trigonal Ba3Nb2TiO9 (No. 164), at 20 GPa
functional: r2SCAN meta-GGA
cell volume per atom: 12 A^3/atom

tetragonal Sc2Pd3Ag (No. 99), (001) in-plane biaxial strain of +1%
functional: MACE-MPA-0 (machine-learned potential)
cell volume per atom: 18 A^3/atom

trigonal K2LiTiCl6 (No. 164)
functional: SevenNet-0 (machine-learned potential)
ΔHf: -1.9 eV atom⁻¹

monoclinic Ti2CdI4 (No. 12)
functional: HSE06 hybrid DFT
theoretical smallest valence-to-conduction band gap at the same k-point: 0.333 eV

Ti3Rh6In2Sn (Immm)
functional: DFT (PBEsol)
bulk elastic modulus: 202 GPa

PbHgTe2 (C2/m), -0.8% biaxial strain in the (010) plane
functional: r2SCAN meta-GGA
cell volume per atom: 32 A^3/atom

TaW2Al (Fm-3m)
functional: BEEF-vdW
cell volume per atom: 16 A^3/atom

orthorhombic MnFe5CoNi (No. 71), (001) in-plane biaxial strain of -3%
functional: PBEsol+DMFT
theoretical bandgap energy: 0.0 eV

hexagonal BaCo3Cu2 (No. 191)
functional: DFT-LDA
ΔHf: 0.3 eV atom⁻¹

K2SnI6 (P21/c)
functional: PET-OMat-S (machine-learned potential)
bulk elastic modulus: 6 GPa

monoclinic C7H3BrN4 (No. 4), at 1.5 GPa
functional: DFT-LDA
me*: 3.26 m0

trigonal PbMn2Cl6 (No. 162)
functional: PET-OMat-S (machine-learned potential)
ΔHf: -1.3 eV atom⁻¹